r²SCAN predicts that Ge on Ga's site with added H near the interface of Al2O3 on cation-terminated In0.5Ga0.5As(001) (3.6 Å into the In0.5Ga0.5As from interface 1, its upper cation-terminated (001) face against Al2O3) (remark: one site in one model; one charge is only metastable; the same calculation in HSE06 missed its lab check) has a defect transition level (+1/0) above EV of In0.5Ga0.5As of -0.02 eV. r²SCAN predicts that an In vacancy near the pseudomorphic In0.5Ga0.5As/InP(001) interface (8.1 Å from interface 1 on the In0.5Ga0.5As side, site with 4 As neighbors) (remark: one site in one model; one charge is only metastable; the defect moves or rebonds away from this site; the same calculation in HSE06 missed its lab check) has a defect transition level (0/-1) above EV of In0.5Ga0.5As of -0.05 eV.